With r2SCAN, we obtain for Zr<sub>4</sub>Al<sub>3</sub> in #191 a root mean square electron velocity on the Fermi surface of 0.51 ×10⁶ m/s, a density of states at the Fermi level for both spins of 0.46 per eV per atom, an electron-phonon coupling parameter λ<sub>ep</sub> of 0.30, a transport electron-phonon coupling constant of 0.32, a median phonon energy weighted by α_tr²F(ω)/ω of 19 meV and a phonon energy ħω below which 50% of the resistivity ρ(77 K) arises of 18 meV.
Calculations on Ca<sub>3</sub>MoO<sub>6</sub> in #14 with r2SCAN yield an average on-site IFC (Ca) of 136 N/m, an average on-site IFC (Mo) of 533 N/m and an average on-site IFC (O) of 187 N/m.
Calculations on Na<sub>5</sub>TaO<sub>5</sub> in #15 (T = 300 K) with r2SCAN yield a phonon frequency at 50% of cumulative κ<sub>lat</sub> (grain size 100 nm) of 66 cm⁻¹ and a phonon frequency at 90% of cumulative κ<sub>lat</sub> (grain size 100 nm) of 266 cm⁻¹.
With r2SCAN, we obtain for CuCrTeO<sub>6</sub> in #102 an E<sub>f</sub> of -1.34 eV per atom.